Task: estimate the r2SCAN on HSE06 geometries result for Si on C's site next to Si on C's site in 4H-SiC [P63mc] (4H polytype, charge +1, spin 1/2, on the hexagonal site of C and the hexagonal site of C, about Cs symmetry, nucleus: C with 4 Si at 1.81 to 1.91 Å, 3.23 Å from the atom with the most spin) (remark: in a test radical the isotropic part was over 25% off the all-electron value).
Answer: isotropic HFCC for ¹³C 2.75 MHz and axial component b of the carbon-13 hyperfine tensor (A∥ = a + 2b) 2.44 MHz

Task: estimate the r2SCAN on HSE06 geometries result for substitutional Ge paired with substitutional Mg (Ge_C–Mg_C) in diamond (carbon) (charge +1, spin 1/2, about Cs symmetry, nucleus: C with 4 C at 1.49 to 1.54 Å, 2.42 Å from the atom with the most spin) (remark: in a test radical the isotropic part was over 25% off the all-electron value).
Answer: isotropic HFCC for ¹³C 6.38 MHz and axial component b of the carbon-13 hyperfine tensor (A∥ = a + 2b) 2.34 MHz